arsenic interstitial at site 2 (4 Zr and 3 Si neighbours) in an amorphous Zr0.50Si0.50 contact layer on silicon (sample 2) / HSE06 + SOC / segregation energy E_seg from the bulk: -1.26 eV / change in electron Schottky barrier height: 0.188 eV
Σ11(113) grain boundary in Cu with substitutional S at the loose site / DFT-r2SCAN / segregation energy normalised per defect: -0.22 eV / grain boundary energy: 0.0200 J/m^2 / excess volume: 1.66 angstrom
boron dopant replacing silicon at site 1 of atomic plane 2 (coordinated by 4 Si) at the interface between silicon and amorphous Co0.50Si0.50, sample 3 / HSE06 + SOC / segregation energy E_seg from the bulk: -0.4 eV / change in electron Schottky barrier height: 0.390 eV
boron dopant replacing silicon at site 1 of atomic plane 4 (coordinated by 4 Si) at the interface between silicon and amorphous Ti0.50Si0.50, sample 1 / HSE06 + SOC / segregation energy E_seg from the bulk: -1.09 eV / change in electron Schottky barrier height: 0.620 eV